First-principles data

α-cristobalite SiO₂(101) surface with a single-silanol density of 4.9 nm⁻², reaction O-H* + SiMe3(OMe) + H2O → O-SiMe3* + MeOH + H2O (first ligand exchange), periodic surface cell, 1.63 nm² / r2SCAN+rVV10 / interatomic distance of the newly created Si-O bond in the reaction product: 1.67 Å